Simulation summary

We ran HSE06, on the structure from r2SCAN on two-layer pseudowollastonite (CaSiO3) (No. 15) and found that its electronic permittivity in HSE06 is 2.63. We ran HSE06, on the structure from r2SCAN+rVV10 on BiNbO2(SeO3)2 (No. 39) and found that its electronic permittivity in HSE06 is 4.41.